With HSE06, we obtain for Zr on Si's site near the interface of orthorhombic Hf0.5Zr0.5O2(100) on amorphous SiO2 (1.1 Å into the amorphous SiO2 from interface 1, at a site bonded to 4 O) (remark: one site in one model; this method missed its lab check) an isotropic Zr-91 hyperfine coupling of the atom with the most spin (charge state -1) of -646.7 MHz.